Calculated properties

Ni2RuIr (Cm) by r2SCAN -> mean Bader atomic volume of nickel 10.2 Å^3, mean Bader atomic volume of ruthenium 13.4 Å^3, mean Bader atomic volume of iridium 15.3 Å^3
Cu2HgSnTe2S2 (Fmm2) by r²SCAN+rVV10 -> S 3p PDOS at E_F (states/eV/S atom) 0.021
C12H8O14Sr2 (P-1) by r²SCAN+rVV10 -> bulk/shear modulus ratio 1.82, compressional wave velocity 5.01 km/s, transverse sound velocity 2.82 km/s, average sound speed v_avg 3.14 km/s, Debye temperature θ_D 423 K, minimum lattice thermal conductivity κ_min 1.2 W m⁻¹ K⁻¹
Ba2Ge3 (Cmcm) by r2SCAN -> formation energy per atom -0.6 eV atom⁻¹
ZrMnRu2 (P4/mmm) by r2SCAN -> Zr 4d PDOS at E_F (states/eV/Zr atom) 0.23, Mn 3d PDOS at E_F (states/eV/Mn atom) 0.26, Ru 4d PDOS at E_F (states/eV/Ru atom) 0.51
Sc3RhIn2 (Cmmm) by r2SCAN -> ratio of absorption cross-section to particle volume for a small sphere suspended in water at wavelengths of 400 to 700 nm 15 μm²/μm³, ratio of absorption cross-section to particle volume for a small sphere suspended in water at wavelengths of 700 to 1350 nm 6.6 μm²/μm³
Na5EuTaAs4 (Cc) by r²SCAN+rVV10 -> formation energy per atom -0.8 eV atom⁻¹
V3(P2O7)2 (P-1) by r²SCAN+U+rVV10 -> formation energy per atom -2.4 eV atom⁻¹